Calculated properties

compound	symmetry	method	calculated energy gap [eV]
InSbO3	No. 160	HSE06	4.19
RbBrF	No. 139	HSE06	3.51